Relaxed structures from a DFT study of these cases:
- (cyclopentadienyl)tris(dimethylamido)hafnium adsorbed on bare Pt(111)
- the reaction HfCp(NMe2)3 → Hf(C5H5)(NMe2)2* + NMe2* (HfCp(NMe2)3 = (cyclopentadienyl)tris(dimethylamido)hafnium) on bare Pt(111)
- the reaction HfCp(NMe2)3 → C11H22HfN3* + H* (by C-H scission; HfCp(NMe2)3 = (cyclopentadienyl)tris(dimethylamido)hafnium) on bare Pt(111)
- the reaction HfCp(NMe2)3 → Hf(NMe2)3* + C5H5* (HfCp(NMe2)3 = (cyclopentadienyl)tris(dimethylamido)hafnium) on bare Pt(111)

They can include metastable forms and reference structures, such as a clean host or a free molecule. Learned potentials proposed many of the starting structures, and made any amorphous part.

A slab (C11H23HfN3Pt64), relaxed in r2SCAN+rVV10 with the first 32 atoms held:
102
Lattice="11.1024 0 0 -5.5512 9.615 0 0 0 30" pbc="T T F"
Pt 0 1.602 6
Pt 2.776 1.602 6
Pt 5.551 1.602 6
Pt 8.327 1.602 6
Pt -1.388 4.006 6
Pt 1.388 4.006 6
Pt 4.163 4.006 6
Pt 6.939 4.006 6
Pt -2.776 6.41 6
Pt 0 6.41 6
Pt 2.776 6.41 6
Pt 5.551 6.41 6
Pt -4.163 8.814 6
Pt -1.388 8.814 6
Pt 1.388 8.814 6
Pt 4.163 8.814 6
Pt 1.388 0.801 8.266
Pt 4.163 0.801 8.266
Pt 6.939 0.801 8.266
Pt 9.715 0.801 8.266
Pt 0 3.205 8.266
Pt 2.776 3.205 8.266
Pt 5.551 3.205 8.266
Pt 8.327 3.205 8.266
Pt -1.388 5.609 8.266
Pt 1.388 5.609 8.266
Pt 4.163 5.609 8.266
Pt 6.939 5.609 8.266
Pt -2.776 8.012 8.266
Pt 0 8.012 8.266
Pt 2.776 8.012 8.266
Pt 5.551 8.012 8.266
Pt 2.771 0.004 10.503
Pt 5.564 0.006 10.501
Pt -1.387 2.428 10.545
Pt 1.389 2.397 10.504
Pt 4.174 2.409 10.511
Pt 6.953 2.406 10.508
Pt -0.001 4.8 10.528
Pt 2.785 4.812 10.501
Pt 5.562 4.814 10.508
Pt -4.145 7.2 10.534
Pt -1.388 7.215 10.519
Pt 4.158 7.215 10.502
Pt 2.777 9.611 10.504
Pt 5.542 9.613 10.497
Pt -2.752 4.816 10.567
Pt 1.355 7.191 10.554
Pt 0.023 1.566 12.801
Pt 2.796 1.613 12.8
Pt 5.568 1.613 12.806
Pt 8.331 1.583 12.807
Pt 1.449 3.987 12.767
Pt 4.181 4.012 12.801
Pt 6.94 4.002 12.777
Pt 2.785 6.411 12.798
Pt 5.532 6.419 12.798
Pt 1.398 8.82 12.803
Pt 4.156 8.809 12.805
Pt -4.185 8.852 12.793
Pt -1.371 8.878 12.763
Pt -1.327 3.913 12.915
Pt -0.022 6.395 12.862
Pt -2.825 6.499 12.86
C -0.788 5.966 14.752
C -0.961 4.485 14.949
C -2.202 6.512 14.886
H -2.343 7.565 15.144
H -0.107 3.892 15.26
H 0.036 6.488 15.274
H 4.365 0.044 15.569
C -2.252 4.296 15.598
C -2.98 5.469 15.582
H 7.076 5.572 15.839
H 8.484 3.334 15.932
H 1.138 8.865 15.908
H 1.471 5.403 16.4
C -1.385 9.38 16.619
H -2.449 9.129 16.701
C 0.864 8.616 16.947
N -0.544 8.274 17.051
H 4.338 0.657 17.238
H 1.469 3.83 17.207
Hf -1.323 6.426 17.237
H 1.489 7.784 17.279
C 1.369 4.912 17.372
H 1.105 9.488 17.569
N 0.107 5.229 18.02
H 2.221 5.23 17.989
H 7.876 4.555 18.463
N -2.757 6.603 18.645
H 6.482 5.601 18.771
C 7.545 5.447 19.005
H -4.228 8.042 19.133
H -2.554 8.64 19.101
H 0.079 3.469 19.191
C 0.014 4.56 19.306
C -3.183 7.789 19.362
H -0.928 4.799 19.801
H 0.832 4.869 19.972
H 7.62 5.227 20.079
H -3.113 7.637 20.448

A slab (C11H23HfN3Pt64), relaxed in r2SCAN+rVV10 with the first 32 atoms held:
102
Lattice="11.1024 0 0 -5.5512 9.615 0 0 0 30" pbc="T T F"
Pt 0 1.602 6
Pt 2.776 1.602 6
Pt 5.551 1.602 6
Pt 8.327 1.602 6
Pt -1.388 4.006 6
Pt 1.388 4.006 6
Pt 4.163 4.006 6
Pt 6.939 4.006 6
Pt -2.776 6.41 6
Pt 0 6.41 6
Pt 2.776 6.41 6
Pt 5.551 6.41 6
Pt -4.163 8.814 6
Pt -1.388 8.814 6
Pt 1.388 8.814 6
Pt 4.163 8.814 6
Pt 1.388 0.801 8.266
Pt 4.163 0.801 8.266
Pt 6.939 0.801 8.266
Pt 9.715 0.801 8.266
Pt 0 3.205 8.266
Pt 2.776 3.205 8.266
Pt 5.551 3.205 8.266
Pt 8.327 3.205 8.266
Pt -1.388 5.609 8.266
Pt 1.388 5.609 8.266
Pt 4.163 5.609 8.266
Pt 6.939 5.609 8.266
Pt -2.776 8.012 8.266
Pt 0 8.012 8.266
Pt 2.776 8.012 8.266
Pt 5.551 8.012 8.266
Pt 0 0.015 10.489
Pt 4.156 2.414 10.48
Pt 6.951 2.413 10.482
Pt -1.363 2.459 10.542
Pt 1.364 2.458 10.539
Pt -2.716 4.804 10.546
Pt 2.717 4.804 10.549
Pt 5.553 4.82 10.471
Pt -4.15 7.203 10.491
Pt -1.354 7.164 10.542
Pt 1.356 7.163 10.546
Pt 4.151 7.204 10.493
Pt -2.786 9.611 10.466
Pt 0.003 9.606 10.479
Pt 2.788 9.611 10.469
Pt -0.001 4.806 10.963
Pt 2.785 1.592 12.717
Pt 8.326 1.593 12.725
Pt 4.184 4.018 12.732
Pt 6.929 4.017 12.732
Pt -1.398 8.832 12.716
Pt 1.406 8.831 12.724
Pt 0.001 1.554 12.778
Pt 5.557 1.61 12.756
Pt -2.822 6.438 12.787
Pt 2.829 6.441 12.796
Pt 5.555 6.419 12.788
Pt -4.167 8.814 12.781
Pt 4.172 8.815 12.785
Pt -1.397 4.005 13.206
Pt 1.414 4.003 13.191
Pt 0.005 6.444 13.177
H 2.72 1.794 14.991
H 8.391 1.807 15.019
H -1.24 8.681 15.013
H 3.951 3.862 15.117
H 7.157 3.892 15.097
H 1.18 8.705 15.064
N -0.017 6.968 15.243
N -1.845 3.719 15.281
N 1.847 3.702 15.262
H -2.127 7.193 15.339
H -1 1.77 15.44
H 0.995 1.754 15.352
H 2.084 7.229 15.396
H 3.131 5.383 15.464
H 7.974 5.405 15.485
C 1.924 2.271 15.591
C 9.169 2.295 15.635
C -1.219 7.741 15.593
C 1.161 7.759 15.632
C 3.117 4.314 15.679
C 7.982 4.334 15.681
Hf 0.006 4.818 15.655
H 2.177 2.126 16.646
H 8.879 2.184 16.685
H 3.284 4.139 16.748
H 7.795 4.136 16.743
H -1.223 8.003 16.655
H 1.128 8.001 16.699
C 1.156 5.403 17.924
H 2.137 5.852 17.906
H 1.586 3.226 18.033
C -0.531 3.863 18.003
C 0.864 4.021 17.981
C -1.115 5.157 17.982
H -2.166 5.391 18.027
C -0.07 6.093 17.967
H -0.185 7.161 18.001
H -1.054 2.925 18.078

A slab (C11H23HfN3Pt64), relaxed in r2SCAN+rVV10 with the first 32 atoms held:
102
Lattice="11.1024 0 0 -5.5512 9.615 0 0 0 30" pbc="T T F"
Pt 0 1.602 6
Pt 2.776 1.602 6
Pt 5.551 1.602 6
Pt 8.327 1.602 6
Pt -1.388 4.006 6
Pt 1.388 4.006 6
Pt 4.163 4.006 6
Pt 6.939 4.006 6
Pt -2.776 6.41 6
Pt 0 6.41 6
Pt 2.776 6.41 6
Pt 5.551 6.41 6
Pt -4.163 8.814 6
Pt -1.388 8.814 6
Pt 1.388 8.814 6
Pt 4.163 8.814 6
Pt 1.388 0.801 8.266
Pt 4.163 0.801 8.266
Pt 6.939 0.801 8.266
Pt 9.715 0.801 8.266
Pt 0 3.205 8.266
Pt 2.776 3.205 8.266
Pt 5.551 3.205 8.266
Pt 8.327 3.205 8.266
Pt -1.388 5.609 8.266
Pt 1.388 5.609 8.266
Pt 4.163 5.609 8.266
Pt 6.939 5.609 8.266
Pt -2.776 8.012 8.266
Pt 0 8.012 8.266
Pt 2.776 8.012 8.266
Pt 5.551 8.012 8.266
Pt 0.002 0.016 10.487
Pt 2.778 0.004 10.491
Pt 5.556 0.015 10.485
Pt 8.333 0.061 10.523
Pt 1.377 2.405 10.485
Pt 4.178 2.406 10.484
Pt -0.052 4.784 10.52
Pt 2.779 4.819 10.464
Pt 5.608 4.788 10.519
Pt -4.148 7.207 10.49
Pt -1.396 7.206 10.49
Pt 1.393 7.217 10.468
Pt 4.168 7.218 10.471
Pt 6.977 2.426 10.671
Pt 9.678 2.425 10.697
Pt 8.327 4.768 10.719
Pt 1.427 4.029 12.714
Pt 4.152 4.03 12.713
Pt 0.029 6.452 12.726
Pt 5.548 6.452 12.733
Pt 1.391 8.81 12.725
Pt 4.186 8.808 12.733
Pt 0.059 1.588 12.796
Pt 2.789 1.613 12.772
Pt 5.525 1.594 12.782
Pt 2.788 6.431 12.78
Pt -2.764 6.494 12.814
Pt -4.148 8.834 12.785
Pt -1.38 8.836 12.78
Pt 8.35 1.579 13.141
Pt -1.329 4.063 13.118
Pt 6.919 4.069 13.129
H 1.201 4.069 14.985
H 4.369 4.052 14.967
H 0.009 6.173 15.047
H 1.553 8.985 15.002
H 5.542 6.152 15.086
H 3.979 8.976 15.055
N 8.319 1.087 15.244
N 6.461 4.249 15.22
N -0.896 4.265 15.207
H 5.202 2.535 15.298
H 0.36 2.552 15.299
H 6.209 0.833 15.413
H -1.72 6.216 15.387
H 7.268 6.205 15.437
H 10.422 0.826 15.463
C 7.135 0.294 15.608
C 9.49 0.293 15.645
Hf 8.338 3.223 15.617
C 0.374 3.611 15.558
C 5.187 3.594 15.553
C -0.799 5.677 15.611
C 6.351 5.654 15.646
H 0.599 3.736 16.621
H 4.945 3.726 16.612
H 9.404 0.021 16.704
H 6.112 5.703 16.715
H -0.567 5.754 16.679
H 1.642 9.613 16.661
C 7.216 3.615 17.944
C -1.62 3.766 17.941
C 8.297 4.523 17.889
H -2.873 5.6 17.865
H 7.147 1.408 18.048
H 9.85 1.588 18.019
C 7.731 2.31 17.971
C 9.148 2.403 17.961
H 6.175 3.88 17.994
H -0.623 4.166 17.98

A slab (C11H23HfN3Pt64), relaxed in r2SCAN+rVV10 with the first 32 atoms held:
102
Lattice="11.1024 0 0 -5.5512 9.615 0 0 0 30" pbc="T T F"
Pt 0 1.602 6
Pt 2.776 1.602 6
Pt 5.551 1.602 6
Pt 8.327 1.602 6
Pt -1.388 4.006 6
Pt 1.388 4.006 6
Pt 4.163 4.006 6
Pt 6.939 4.006 6
Pt -2.776 6.41 6
Pt 0 6.41 6
Pt 2.776 6.41 6
Pt 5.551 6.41 6
Pt -4.163 8.814 6
Pt -1.388 8.814 6
Pt 1.388 8.814 6
Pt 4.163 8.814 6
Pt 1.388 0.801 8.266
Pt 4.163 0.801 8.266
Pt 6.939 0.801 8.266
Pt 9.715 0.801 8.266
Pt 0 3.205 8.266
Pt 2.776 3.205 8.266
Pt 5.551 3.205 8.266
Pt 8.327 3.205 8.266
Pt -1.388 5.609 8.266
Pt 1.388 5.609 8.266
Pt 4.163 5.609 8.266
Pt 6.939 5.609 8.266
Pt -2.776 8.012 8.266
Pt 0 8.012 8.266
Pt 2.776 8.012 8.266
Pt 5.551 8.012 8.266
Pt 2.777 0 10.498
Pt 5.553 0.004 10.487
Pt -1.382 2.405 10.493
Pt 1.396 2.411 10.493
Pt 4.16 2.43 10.512
Pt 6.929 2.435 10.545
Pt 0.005 4.809 10.491
Pt 8.299 4.8 10.55
Pt -1.391 7.211 10.483
Pt 1.427 7.193 10.538
Pt 6.909 7.199 10.522
Pt -5.549 9.611 10.49
Pt 2.779 9.612 10.487
Pt 2.799 4.825 10.569
Pt 5.561 4.803 10.597
Pt 4.168 7.18 10.564
Pt 8.344 1.592 12.741
Pt -0.014 6.415 12.749
Pt 0.015 1.6 12.783
Pt 2.778 1.601 12.779
Pt 5.532 1.58 12.771
Pt -1.369 4.006 12.765
Pt 1.39 3.986 12.777
Pt -2.767 6.445 12.766
Pt -4.16 8.812 12.78
Pt -1.389 8.818 12.79
Pt 1.381 8.827 12.761
Pt 4.198 8.817 12.756
Pt 4.162 3.985 12.918
Pt 6.938 4.028 13.005
Pt 2.791 6.409 12.997
Pt 5.55 6.392 12.959
H 8.299 2.367 15.032
N 6.972 4.021 15.103
N 2.803 6.466 15.081
H 0.725 6.898 15.113
H 6.605 7.352 15.069
H -3.117 5.892 15.208
H 4.045 8.189 15.177
H 2.301 8.527 15.244
H 4.071 1.799 15.305
H 6.594 1.931 15.28
H 1.115 5.182 15.302
H -2.072 4.478 15.371
C 7.36 2.666 15.528
H 2.013 3.444 15.534
Hf 4.753 4.938 15.482
C 8.044 4.89 15.626
C 1.439 6.187 15.559
C 3.09 7.828 15.561
C 3.968 2.569 16.059
C 6.372 7.515 16.125
C 2.877 3.454 16.181
H 5.913 8.513 16.195
H 7.559 2.664 16.606
H 1.39 6.332 16.644
H 7.948 4.951 16.718
N 5.482 6.489 16.653
H -3.784 7.554 16.685
H 3.128 7.818 16.657
C 4.883 2.871 17.089
H 5.793 2.346 17.305
C 3.132 4.312 17.284
H 2.485 5.087 17.657
C 4.374 3.941 17.841
C 5.191 6.867 18.027
H 4.996 7.946 18.089
H 4.317 6.36 18.426
H 4.857 4.381 18.696
H 6.044 6.666 18.693

A slab (C11H23HfN3Pt64), relaxed in r2SCAN+rVV10 with the first 32 atoms held:
102
Lattice="11.1024 0 0 -5.5512 9.615 0 0 0 30" pbc="T T F"
Pt 0 1.602 6
Pt 2.776 1.602 6
Pt 5.551 1.602 6
Pt 8.327 1.602 6
Pt -1.388 4.006 6
Pt 1.388 4.006 6
Pt 4.163 4.006 6
Pt 6.939 4.006 6
Pt -2.776 6.41 6
Pt 0 6.41 6
Pt 2.776 6.41 6
Pt 5.551 6.41 6
Pt -4.163 8.814 6
Pt -1.388 8.814 6
Pt 1.388 8.814 6
Pt 4.163 8.814 6
Pt 1.388 0.801 8.266
Pt 4.163 0.801 8.266
Pt 6.939 0.801 8.266
Pt 9.715 0.801 8.266
Pt 0 3.205 8.266
Pt 2.776 3.205 8.266
Pt 5.551 3.205 8.266
Pt 8.327 3.205 8.266
Pt -1.388 5.609 8.266
Pt 1.388 5.609 8.266
Pt 4.163 5.609 8.266
Pt 6.939 5.609 8.266
Pt -2.776 8.012 8.266
Pt 0 8.012 8.266
Pt 2.776 8.012 8.266
Pt 5.551 8.012 8.266
Pt -0.007 0.013 10.492
Pt 4.15 2.407 10.477
Pt 6.951 2.409 10.482
Pt -1.368 2.459 10.539
Pt 1.354 2.456 10.543
Pt -2.716 4.796 10.538
Pt 2.716 4.8 10.545
Pt 5.543 4.817 10.47
Pt -4.155 7.198 10.492
Pt -1.358 7.157 10.541
Pt 1.352 7.165 10.545
Pt 4.144 7.201 10.496
Pt -2.791 9.605 10.466
Pt -0.004 9.6 10.478
Pt 2.78 9.607 10.474
Pt 0.011 4.814 10.95
Pt 2.764 1.576 12.714
Pt 5.54 1.596 12.747
Pt 8.313 1.566 12.735
Pt 4.167 4.004 12.723
Pt 6.901 4.014 12.722
Pt -1.417 8.816 12.716
Pt 1.387 8.817 12.725
Pt -0.023 1.542 12.788
Pt -2.835 6.417 12.783
Pt 2.798 6.424 12.794
Pt 5.534 6.409 12.788
Pt -4.186 8.801 12.779
Pt 4.154 8.796 12.789
Pt -1.447 3.958 13.185
Pt 1.383 3.977 13.196
Pt -0.034 6.422 13.199
H 8.074 2.866 14.671
H 3.971 3.838 14.991
H 1.148 8.729 15.03
H 2.837 1.766 15.083
H -1.222 8.785 15.068
C 8.856 3.465 15.187
H 1.08 1.679 15.268
N 1.876 3.646 15.267
N -0.075 7.013 15.275
H -2.176 7.315 15.322
H 3.144 5.344 15.429
H 2.033 7.245 15.419
H 7.792 5.408 15.467
C 1.968 2.217 15.594
C 3.162 4.271 15.611
Hf 0.061 4.845 15.589
C -1.257 7.821 15.607
C 1.118 7.799 15.626
H -0.97 1.768 15.902
C -2.632 4.675 15.882
C -1.373 2.75 16.104
H 2.112 2.076 16.673
H 3.412 4.08 16.657
H -1.274 8.049 16.68
H 1.09 8.078 16.683
C -2.012 4.702 17.12
C -1.253 3.487 17.272
N 0.899 5.308 17.487
H 1.896 3.473 17.837
H -0.237 7.059 17.842
H -2.099 5.482 17.862
H -0.701 3.204 18.156
C 1.628 4.394 18.343
C 0.406 6.355 18.359
H 2.549 4.853 18.732
H 1.234 6.92 18.814
H 1.029 4.114 19.227
H -0.177 5.933 19.197

A slab (C11H23HfN3Pt64), relaxed in r2SCAN+rVV10 with the first 32 atoms held:
102
Lattice="11.1024 0 0 -5.5512 9.615 0 0 0 30" pbc="T T F"
Pt 0 1.602 6
Pt 2.776 1.602 6
Pt 5.551 1.602 6
Pt 8.327 1.602 6
Pt -1.388 4.006 6
Pt 1.388 4.006 6
Pt 4.163 4.006 6
Pt 6.939 4.006 6
Pt -2.776 6.41 6
Pt 0 6.41 6
Pt 2.776 6.41 6
Pt 5.551 6.41 6
Pt -4.163 8.814 6
Pt -1.388 8.814 6
Pt 1.388 8.814 6
Pt 4.163 8.814 6
Pt 1.388 0.801 8.266
Pt 4.163 0.801 8.266
Pt 6.939 0.801 8.266
Pt 9.715 0.801 8.266
Pt 0 3.205 8.266
Pt 2.776 3.205 8.266
Pt 5.551 3.205 8.266
Pt 8.327 3.205 8.266
Pt -1.388 5.609 8.266
Pt 1.388 5.609 8.266
Pt 4.163 5.609 8.266
Pt 6.939 5.609 8.266
Pt -2.776 8.012 8.266
Pt 0 8.012 8.266
Pt 2.776 8.012 8.266
Pt 5.551 8.012 8.266
Pt 2.764 0.03 10.491
Pt 5.54 0.031 10.47
Pt -1.373 2.406 10.471
Pt 1.402 2.423 10.495
Pt 6.922 2.44 10.519
Pt 4.156 2.467 10.526
Pt 0.022 4.817 10.475
Pt 8.299 4.809 10.53
Pt -1.398 7.235 10.46
Pt 1.434 7.197 10.509
Pt 6.892 7.211 10.534
Pt 2.788 9.597 10.465
Pt 5.539 9.607 10.492
Pt 2.821 4.837 10.594
Pt 5.582 4.82 10.722
Pt 4.172 7.148 10.711
Pt 8.362 1.593 12.687
Pt -1.348 4.018 12.722
Pt -2.76 6.456 12.73
Pt -0.07 6.454 12.713
Pt 1.335 8.892 12.709
Pt 0.019 1.63 12.786
Pt 2.766 1.639 12.822
Pt 5.494 1.617 12.772
Pt 1.395 4.012 12.775
Pt -4.162 8.883 12.764
Pt -1.423 8.86 12.778
Pt 4.162 8.873 12.802
Pt 4.115 4.011 13.007
Pt 7.002 3.973 13.023
Pt 2.621 6.506 13.098
Pt 5.543 6.508 13.127
H 8.261 1.662 15.01
H -0.003 6.116 15.016
H -3.087 6.795 15.022
H 6.491 1.593 15.123
N 7.321 3.554 15.147
N 2.055 6.679 15.056
H 0.805 8.414 15.088
Hf 5.413 4.578 15.217
H 1.156 4.781 15.204
N 5.896 6.707 15.255
H 2.556 8.719 15.253
H -1.682 3.59 15.369
H -2.438 5.176 15.433
H -3.85 8.315 15.445
C 7.375 2.123 15.481
C 0.973 5.822 15.478
C 1.756 8.025 15.511
H 5.023 8.615 15.468
C -3.884 7.234 15.626
C 8.539 4.142 15.724
H 3.922 7.237 15.726
H 2.601 3.318 15.871
C 4.925 7.608 15.891
H 4.668 1.751 16.437
C 3.457 3.609 16.461
H 7.473 1.999 16.566
H 0.845 5.9 16.569
H 1.639 8.013 16.607
H -3.699 7.043 16.692
C 4.56 2.776 16.759
H 8.497 4.067 16.82
C 3.701 4.876 17.039
H 3.061 5.736 16.956
H 5.13 7.658 16.969
C 5.482 3.529 17.523
C 4.959 4.831 17.686
H 6.424 3.181 17.917
H 5.43 5.641 18.223

A slab (C11H23HfN3Pt64), relaxed in r2SCAN+rVV10 with the first 32 atoms held:
102
Lattice="11.1024 0 0 -5.5512 9.615 0 0 0 30" pbc="T T F"
Pt 0 1.602 6
Pt 2.776 1.602 6
Pt 5.551 1.602 6
Pt 8.327 1.602 6
Pt -1.388 4.006 6
Pt 1.388 4.006 6
Pt 4.163 4.006 6
Pt 6.939 4.006 6
Pt -2.776 6.41 6
Pt 0 6.41 6
Pt 2.776 6.41 6
Pt 5.551 6.41 6
Pt -4.163 8.814 6
Pt -1.388 8.814 6
Pt 1.388 8.814 6
Pt 4.163 8.814 6
Pt 1.388 0.801 8.266
Pt 4.163 0.801 8.266
Pt 6.939 0.801 8.266
Pt 9.715 0.801 8.266
Pt 0 3.205 8.266
Pt 2.776 3.205 8.266
Pt 5.551 3.205 8.266
Pt 8.327 3.205 8.266
Pt -1.388 5.609 8.266
Pt 1.388 5.609 8.266
Pt 4.163 5.609 8.266
Pt 6.939 5.609 8.266
Pt -2.776 8.012 8.266
Pt 0 8.012 8.266
Pt 2.776 8.012 8.266
Pt 5.551 8.012 8.266
Pt 2.769 0.019 10.489
Pt 5.537 0.022 10.48
Pt 1.383 2.39 10.487
Pt 6.936 2.402 10.506
Pt 9.711 2.407 10.547
Pt 5.555 4.807 10.528
Pt -1.407 7.218 10.492
Pt 1.382 7.188 10.521
Pt 4.148 7.185 10.541
Pt 6.94 7.189 10.505
Pt 2.792 9.583 10.531
Pt 5.523 9.577 10.525
Pt 4.153 2.479 10.571
Pt -2.76 4.783 10.58
Pt -0.031 4.789 10.552
Pt 2.776 4.826 10.562
Pt 0.023 1.526 12.767
Pt 8.29 1.534 12.767
Pt 2.783 1.612 12.807
Pt 5.519 1.618 12.797
Pt 1.365 3.927 12.75
Pt -2.761 6.412 12.85
Pt -0.105 6.427 12.782
Pt 5.644 6.415 12.79
Pt -4.123 8.817 12.777
Pt -1.42 8.835 12.787
Pt 1.294 8.853 12.753
Pt 6.912 3.959 12.854
Pt 2.567 6.402 12.897
Pt 4.189 8.732 12.939
Pt -1.373 3.907 13.015
Pt 4.184 4.104 13.039
C 5.091 6.509 14.769
C 4.21 7.738 14.822
C 4.234 5.274 14.878
C 2.841 7.206 14.934
C 2.863 5.785 14.964
H 5.584 2.498 15.198
N -1.292 3.705 15.177
Hf 7.973 4.806 15.16
H 1.997 7.809 15.247
H -0.471 1.756 15.308
H 8.856 1.813 15.27
H 2.048 5.176 15.313
H -1.194 7.23 15.314
H -0.009 5.355 15.421
H 5.982 6.568 15.394
H 0.779 3.759 15.507
H 4.511 8.536 15.503
H 4.551 4.504 15.58
C 9.748 2.315 15.651
C -0.117 4.331 15.779
H -2.331 8.447 15.868
C -1.864 7.488 16.14
C 5.981 2.498 16.218
H 6.46 1.52 16.383
N 6.92 3.582 16.414
N -2.86 6.453 16.36
H 9.73 2.314 16.748
H 5.136 2.567 16.92
H -0.22 4.332 16.873
H -1.258 7.648 17.045
H -4.204 7.8 17.271
C -3.722 6.83 17.466
H 6.593 6.092 17.627
C 7.406 3.564 17.788
H 8.207 4.294 17.942
H 7.8 2.572 18.051
H -3.154 6.935 18.402
H 6.603 3.794 18.504

A slab (C11H23HfN3Pt64), relaxed in r2SCAN+rVV10 with the first 32 atoms held:
102
Lattice="11.1024 0 0 -5.5512 9.615 0 0 0 30" pbc="T T F"
Pt 0 1.602 6
Pt 2.776 1.602 6
Pt 5.551 1.602 6
Pt 8.327 1.602 6
Pt -1.388 4.006 6
Pt 1.388 4.006 6
Pt 4.163 4.006 6
Pt 6.939 4.006 6
Pt -2.776 6.41 6
Pt 0 6.41 6
Pt 2.776 6.41 6
Pt 5.551 6.41 6
Pt -4.163 8.814 6
Pt -1.388 8.814 6
Pt 1.388 8.814 6
Pt 4.163 8.814 6
Pt 1.388 0.801 8.266
Pt 4.163 0.801 8.266
Pt 6.939 0.801 8.266
Pt 9.715 0.801 8.266
Pt 0 3.205 8.266
Pt 2.776 3.205 8.266
Pt 5.551 3.205 8.266
Pt 8.327 3.205 8.266
Pt -1.388 5.609 8.266
Pt 1.388 5.609 8.266
Pt 4.163 5.609 8.266
Pt 6.939 5.609 8.266
Pt -2.776 8.012 8.266
Pt 0 8.012 8.266
Pt 2.776 8.012 8.266
Pt 5.551 8.012 8.266
Pt 2.757 0.002 10.496
Pt 1.382 2.426 10.499
Pt 4.132 2.438 10.504
Pt 6.929 2.4 10.517
Pt 9.704 2.393 10.506
Pt 0.025 4.808 10.471
Pt 8.299 4.802 10.514
Pt -1.397 7.204 10.482
Pt 1.427 7.2 10.532
Pt 6.909 7.198 10.498
Pt -0.019 9.599 10.476
Pt 5.542 9.6 10.491
Pt 8.316 0.052 10.581
Pt 2.815 4.846 10.619
Pt 5.578 4.756 10.626
Pt 4.144 7.197 10.568
Pt 5.438 1.543 12.708
Pt -1.326 4.034 12.679
Pt -0.051 6.416 12.742
Pt -0.005 1.586 12.761
Pt 2.732 1.571 12.775
Pt 1.399 3.996 12.831
Pt -2.801 6.402 12.774
Pt 5.545 6.395 12.803
Pt -4.194 8.795 12.794
Pt -1.443 8.786 12.79
Pt 1.323 8.794 12.767
Pt 4.159 8.816 12.787
Pt 8.275 1.556 12.916
Pt 6.892 3.944 12.962
Pt 4.151 3.956 13.012
Pt 2.721 6.426 13.097
N 7.681 2.742 14.539
H -1.653 3.904 14.803
H 5.909 1.618 14.902
H 5.734 6.416 14.931
H 0.623 3.008 15.134
N 2.49 6.651 15.233
H 0.755 7.866 15.218
H 2.818 1.507 15.338
H 0.43 6.124 15.262
C 8.746 3.29 15.389
Hf 3.384 4.641 15.415
H 4.295 7.768 15.409
C 6.709 2.126 15.455
H 2.819 8.728 15.453
C 1.096 6.907 15.628
H 7.014 5.618 15.827
C 3.272 7.781 15.77
H 9.302 2.472 15.858
C 1.395 3.131 15.882
C 6.025 6.081 15.941
C 2.555 2.328 15.995
H 7.22 1.392 16.088
H 6.259 2.909 16.076
H 8.306 3.926 16.166
N 5.055 5.161 16.516
H 6.139 6.984 16.56
H 1.041 6.959 16.724
C 1.417 4.079 16.931
H 3.271 7.729 16.867
C 3.295 2.787 17.105
H 0.659 4.816 17.134
H 4.234 2.374 17.441
C 2.589 3.871 17.687
H 6.58 4.535 17.832
C 5.533 4.874 17.859
H 4.955 4.109 18.365
H 5.518 5.781 18.482
H 2.885 4.446 18.55

A slab (C11H23HfN3Pt64), relaxed in r2SCAN+rVV10 with the first 32 atoms held:
102
Lattice="11.1024 0 0 -5.5512 9.615 0 0 0 30" pbc="T T F"
Pt 0 1.602 6
Pt 2.776 1.602 6
Pt 5.551 1.602 6
Pt 8.327 1.602 6
Pt -1.388 4.006 6
Pt 1.388 4.006 6
Pt 4.163 4.006 6
Pt 6.939 4.006 6
Pt -2.776 6.41 6
Pt 0 6.41 6
Pt 2.776 6.41 6
Pt 5.551 6.41 6
Pt -4.163 8.814 6
Pt -1.388 8.814 6
Pt 1.388 8.814 6
Pt 4.163 8.814 6
Pt 1.388 0.801 8.266
Pt 4.163 0.801 8.266
Pt 6.939 0.801 8.266
Pt 9.715 0.801 8.266
Pt 0 3.205 8.266
Pt 2.776 3.205 8.266
Pt 5.551 3.205 8.266
Pt 8.327 3.205 8.266
Pt -1.388 5.609 8.266
Pt 1.388 5.609 8.266
Pt 4.163 5.609 8.266
Pt 6.939 5.609 8.266
Pt -2.776 8.012 8.266
Pt 0 8.012 8.266
Pt 2.776 8.012 8.266
Pt 5.551 8.012 8.266
Pt 0.023 0.022 10.486
Pt 8.346 0.007 10.454
Pt 1.388 2.442 10.547
Pt 4.167 2.393 10.513
Pt 6.925 2.389 10.498
Pt -1.362 2.452 10.538
Pt -2.729 4.798 10.524
Pt 2.727 4.796 10.541
Pt 5.542 4.817 10.467
Pt -4.154 7.209 10.486
Pt -1.356 7.19 10.544
Pt 1.362 7.176 10.522
Pt 4.158 7.217 10.482
Pt -2.749 9.586 10.535
Pt -0.027 9.612 10.547
Pt -0.006 4.804 10.851
Pt 8.347 1.611 12.722
Pt 4.166 4.014 12.738
Pt 6.913 4.015 12.705
Pt 1.453 8.86 12.679
Pt 0.011 1.571 12.787
Pt 2.776 1.582 12.752
Pt -2.838 6.42 12.753
Pt 2.847 6.448 12.766
Pt 5.549 6.418 12.776
Pt -4.177 8.816 12.794
Pt 4.192 8.828 12.776
Pt 5.545 1.606 12.89
Pt -1.408 8.765 12.965
Pt -1.412 4.035 13.138
Pt 1.408 4.027 13.136
Pt 0.056 6.462 13.053
H 5.565 1.681 14.439
C -1.211 8.136 14.931
H 1.278 8.835 14.859
H 7.101 3.989 14.973
N -0.084 7.213 15.021
H 8.355 1.913 15.075
H 2.631 1.997 15.214
N -1.901 3.841 15.223
H 3.827 4.004 15.195
H -2.148 7.644 15.204
H 0.882 1.946 15.344
N 1.716 3.899 15.251
H -1.026 1.914 15.445
H 7.892 5.516 15.38
H 3.034 5.564 15.368
H 2.006 7.324 15.408
C 1.11 7.937 15.485
H -1.036 9.027 15.54
C 9.143 2.434 15.645
C 7.907 4.442 15.578
Hf -0.129 5.057 15.552
C 1.764 2.489 15.678
C 2.982 4.519 15.676
H 0.969 8.277 16.516
H 7.687 4.242 16.632
H 8.889 2.369 16.708
H 1.863 2.414 16.766
H 3.096 4.438 16.764
H -0.632 7.531 17.588
H 1.827 6.419 17.725
C -0.404 6.484 17.706
C -1.357 5.461 17.812
H -2.424 5.607 17.819
C 0.882 5.9 17.765
C -0.667 4.232 17.97
C 0.708 4.51 17.955
H -1.11 3.261 18.12
H 1.498 3.792 18.094
